{"compound": "rock-salt MgO", "system": "Br on the O site (Br_O), charge state +1, free-carrier scattering neglected, defect concentration 1 × 10²⁰ cm⁻³", "method": "HSE06 (partly with r2SCAN force constants) + T-matrix and Boltzmann transport", "remark": "the same calculation in r2SCAN missed its lab check on dopants that give free carriers; the defect's scattering is probably a little low", "phonon heat conductivity at a temperature of 200 K [W/(m·K)]": 56.3, "phonon heat conductivity at a temperature of 400 K [W/(m·K)]": 29.8, "phonon heat conductivity at a temperature of 600 K [W/(m·K)]": 20.1}
{"compound": "C", "space_group": "Fd-3m", "system": "O on C's site, charge -2, no free-carrier scattering, 1e20 defects/cm³", "method": "HSE06 (partly with r2SCAN force constants) + T-matrix and Boltzmann transport", "remark": "the same calculation in r2SCAN missed its lab check on dopants that give free carriers; from a small supercell, whose images affect the defect strongly", "phonon heat conductivity at a temperature of 200 K [W/(m·K)]": 1500, "phonon heat conductivity at a temperature of 400 K [W/(m·K)]": 568, "phonon heat conductivity at a temperature of 600 K [W/(m·K)]": 463}
{"compound": "cubic BAs", "space_group": "F-43m, No. 216", "system": "interstitial Cr (Cr_i), 1 × 10²⁰ neutral defects per cubic centimeter", "method": "r2SCAN + T-matrix and Boltzmann transport", "remark": "this method missed its lab check", "phonon heat conductivity at a temperature of 200 K [W/(m·K)]": 170, "phonon heat conductivity at a temperature of 400 K [W/(m·K)]": 93.9, "phonon heat conductivity at a temperature of 600 K [W/(m·K)]": 72.2}
{"compound": "3C-SiC", "space_group": "F-43m", "system": "Fe on Si's site, charge +1, 1 unpaired electron, no free-carrier scattering, 1e20 defects/cm³", "method": "r2SCAN + T-matrix and Boltzmann transport", "remark": "this method missed its lab check on dopants that give free carriers; the defect's scattering is probably a little low; leaves out scattering by the defect's spin or reorientation; may not be converged in the phonon mesh", "phonon heat conductivity at a temperature of 200 K [W/(m·K)]": 424, "phonon heat conductivity at a temperature of 400 K [W/(m·K)]": 206, "phonon heat conductivity at a temperature of 600 K [W/(m·K)]": 141}
{"compound": "diamond cubic Si", "space_group": "Fd-3m, No. 227", "system": "substitutional Mg dopant (Mg_Si), charge state -2, free-carrier scattering neglected, defect concentration 1 × 10²⁰ cm⁻³", "method": "PBEsol (partly with r2SCAN force constants) + T-matrix and Boltzmann transport", "remark": "the same calculation in r2SCAN missed its lab check on dopants that give free carriers", "phonon heat conductivity at a temperature of 200 K [W/(m·K)]": 103, "phonon heat conductivity at a temperature of 400 K [W/(m·K)]": 53.8, "phonon heat conductivity at a temperature of 600 K [W/(m·K)]": 37.0}
{"compound": "monoclinic HfO2", "space_group": "P21/c", "system": "Mo on Hf's site, charge +2, no free-carrier scattering, 1e20 defects/cm³, averaged over directions", "method": "HSE06 (partly with r2SCAN force constants) + T-matrix and Boltzmann transport", "remark": "the same calculation in r2SCAN missed its lab check on dopants that give free carriers; the defect's scattering is probably a little low; the host's anharmonic force constants fit less well than usual", "phonon heat conductivity at a temperature of 200 K [W/(m·K)]": 17.5, "phonon heat conductivity at a temperature of 400 K [W/(m·K)]": 8.68, "phonon heat conductivity at a temperature of 600 K [W/(m·K)]": 5.99}
{"compound": "bixbyite In2O3", "space_group": "Ia-3", "system": "Er on In's site, C2-symmetric In site, neutral, 1e20 defects/cm³", "method": "PBEsol (partly with r2SCAN force constants) + T-matrix and Boltzmann transport", "remark": "the same calculation in r2SCAN missed its lab check", "phonon heat conductivity at a temperature of 200 K [W/(m·K)]": 20.5, "phonon heat conductivity at a temperature of 400 K [W/(m·K)]": 8.92, "phonon heat conductivity at a temperature of 600 K [W/(m·K)]": 5.95}
{"compound": "α-Al2O3", "space_group": "R-3c, No. 167", "system": "W on the Al site (W_Al), charge state +3, free-carrier scattering neglected, defect concentration 1 × 10²⁰ cm⁻³, directionally averaged", "method": "r2SCAN + T-matrix and Boltzmann transport", "remark": "this method missed its lab check on dopants that give free carriers; the defect's scattering is probably a little low", "phonon heat conductivity at a temperature of 200 K [W/(m·K)]": 34.2, "phonon heat conductivity at a temperature of 400 K [W/(m·K)]": 18.5, "phonon heat conductivity at a temperature of 600 K [W/(m·K)]": 13.3}
{"compound": "beta-Ga2O3", "space_group": "C2/m", "system": "Si on Ga's site, tetrahedral Ga site, charge +1, no free-carrier scattering, 1e20 defects/cm³, averaged over directions", "method": "PBEsol (partly with r2SCAN force constants) + T-matrix and Boltzmann transport", "remark": "the same calculation in r2SCAN missed its lab check on dopants that give free carriers; the defect's scattering is probably a little low", "phonon heat conductivity at a temperature of 200 K [W/(m·K)]": 24.1, "phonon heat conductivity at a temperature of 400 K [W/(m·K)]": 11.3, "phonon heat conductivity at a temperature of 600 K [W/(m·K)]": 7.47}
{"compound": "GaInZnO4", "space_group": "R3m, No. 160", "system": "Al on the Zn site (Al_Zn), ordered structure, charge state +1, phonon-carrier scattering neglected, defect concentration 1×10²⁰ cm⁻³, directionally averaged", "method": "PBEsol (partly with r2SCAN force constants) + T-matrix and Boltzmann transport", "remark": "the same calculation in r2SCAN missed its lab check on dopants that give free carriers; the defect's scattering is probably a little low; the real, disordered material conducts heat much less well", "phonon heat conductivity at a temperature of 200 K [W/(m·K)]": 35.5, "phonon heat conductivity at a temperature of 400 K [W/(m·K)]": 15.1, "phonon heat conductivity at a temperature of 600 K [W/(m·K)]": 9.58}
{"compound": "BN", "space_group": "F-43m, No. 216", "system": "C on the B site (C_B), neutral charge state, 1 unpaired electron, defect concentration 1 × 10²⁰ cm⁻³", "method": "HSE06 (partly with r2SCAN force constants) + T-matrix and Boltzmann transport", "remark": "the same calculation in r2SCAN missed its lab check; leaves out scattering by the defect's spin or reorientation", "phonon heat conductivity at a temperature of 200 K [W/(m·K)]": 1290, "phonon heat conductivity at a temperature of 400 K [W/(m·K)]": 480, "phonon heat conductivity at a temperature of 600 K [W/(m·K)]": 359}
{"compound": "zinc-blende GaSb", "system": "Si on the Sb site (Si_Sb), charge state -1, free-carrier scattering neglected, defect concentration 1 × 10²⁰ cm⁻³", "method": "HSE06 (partly with r2SCAN force constants) + T-matrix and Boltzmann transport", "remark": "the same calculation in r2SCAN missed its lab check on dopants that give free carriers; the defect's scattering is probably a little low", "phonon heat conductivity at a temperature of 200 K [W/(m·K)]": 42.5, "phonon heat conductivity at a temperature of 400 K [W/(m·K)]": 22.8, "phonon heat conductivity at a temperature of 600 K [W/(m·K)]": 15.2}
{"compound": "wurtzite GaN", "space_group": "P63mc, No. 186", "system": "Hf on the Ga site (Hf_Ga), charge state +1, free-carrier scattering neglected, defect concentration 1 × 10²⁰ cm⁻³, directionally averaged", "method": "r2SCAN + T-matrix and Boltzmann transport", "remark": "this method missed its lab check on dopants that give free carriers; the defect's scattering is probably a little low", "phonon heat conductivity at a temperature of 200 K [W/(m·K)]": 144, "phonon heat conductivity at a temperature of 400 K [W/(m·K)]": 85.8, "phonon heat conductivity at a temperature of 600 K [W/(m·K)]": 63.3}
{"compound": "diamond-cubic Ge", "system": "substitutional Ru dopant (Ru_Ge), 1 × 10²⁰ neutral defects per cubic centimeter", "method": "PBEsol (partly with r2SCAN force constants) + T-matrix and Boltzmann transport", "remark": "the same calculation in r2SCAN missed its lab check; from a small supercell, whose images affect the defect strongly; the host's gap nearly or wholly closes in this functional; sensitive to a small gap between the defect's levels", "phonon heat conductivity at a temperature of 200 K [W/(m·K)]": 56.5, "phonon heat conductivity at a temperature of 400 K [W/(m·K)]": 28.9, "phonon heat conductivity at a temperature of 600 K [W/(m·K)]": 19.0}
{"compound": "cubic GaAs", "system": "Ba on the Ga site (Ba_Ga), charge state -1, off-center Ba, free-carrier scattering neglected, defect concentration 1×10²⁰ cm⁻³", "method": "HSE06 (partly with r2SCAN force constants) + T-matrix and Boltzmann transport", "remark": "the same calculation in r2SCAN missed its lab check on dopants that give free carriers; the defect's scattering is probably a little low; from a small supercell, whose images affect the defect strongly; rough, as an atom is too loosely held to be harmonic", "phonon heat conductivity at a temperature of 200 K [W/(m·K)]": 18.8, "phonon heat conductivity at a temperature of 400 K [W/(m·K)]": 12.7, "phonon heat conductivity at a temperature of 600 K [W/(m·K)]": 9.67}
{"compound": "wurtzite AlN", "space_group": "P63mc", "system": "Mn on Al's site, charge +2, 2 unpaired electrons, no free-carrier scattering, 1e20 defects/cm³, averaged over directions", "method": "PBEsol (partly with r2SCAN force constants) + T-matrix and Boltzmann transport", "remark": "the same calculation in r2SCAN missed its lab check on dopants that give free carriers; the defect's scattering is probably a little low; leaves out scattering by the defect's spin or reorientation", "phonon heat conductivity at a temperature of 200 K [W/(m·K)]": 272, "phonon heat conductivity at a temperature of 400 K [W/(m·K)]": 129, "phonon heat conductivity at a temperature of 600 K [W/(m·K)]": 87.6}